With r2SCAN, we obtain for KAgSiO3 in C2/c a mean electron mass of 0.43 electron masses.
With PBE, we obtain for ZnCd2Ga2GeO8 in Cm a mean electron mass of 0.15 electron masses.
With LDA, we obtain for a two-dimensional (2D) nanosheet of trigonal MoSeTe in P-3m1 (2 ML) a mean electron mass of 0.54 electron masses.
Calculations on trigonal InGaSeTe in P3m1 with PBE+D3(BJ) (remark: doubtful: the gap is so narrow that the bands may be inverted) yield a mean electron mass of 0.06 electron masses.
Calculations on CdCl2 in P-4m2 with r2SCAN+rVV10 yield a mean electron mass of 0.35 electron masses.
With PBE, we obtain for monoclinic InGaAl4N6 in Pm a mean electron mass of 0.23 electron masses.
With RPBE, we obtain for monoclinic Lu4Ag2LiCuS8 in Cm (remark: doubtful) a mean electron mass of 0.75 electron masses.
Calculations on GeCSi4 in C2221 with LDA (remark: doubtful: the gap is so narrow that the bands may be inverted) yield a mean electron mass of 0.27 electron masses.
With PBEsol, we obtain for InAl2P2As in Imm2 a mean electron mass of 0.33 electron masses.
With PBE, we obtain for orthorhombic K3TaSb2O9 in Cmmm a mean electron mass of 0.22 electron masses.
Calculations on trigonal MgCd2Zn3O6 in P31m with r2SCAN+D3(BJ)-ATM yield a mean electron mass of 0.20 electron masses.
With rev-vdW-DF2, we obtain for a two-dimensional (2D) nanosheet of monoclinic Bi3SbTe6 in Pm (2 ML) a mean electron mass of 0.08 electron masses.
Calculations on Sc2Ga4YAlN8 in I-4m2 with PBEsol yield a mean electron mass of 0.25 electron masses.
With r2SCAN+rVV10, we obtain for WMo3Te3S2Se3 in Pm a mean electron mass of 0.69 electron masses.
With r2SCAN+D4, we obtain for rhombohedral InGaAl2S6 in R3 (remark: doubtful) a mean electron mass of 0.53 electron masses.
With PBEsol, we obtain for monoclinic SbTaO4 in Pc a mean electron mass of 1.39 electron masses.